- Fe<sub>2</sub>LaO<sub>6</sub>Pb (No. 155): HSE06 hybrid DFT maximum local spin moment 3.729 Bohr magnetons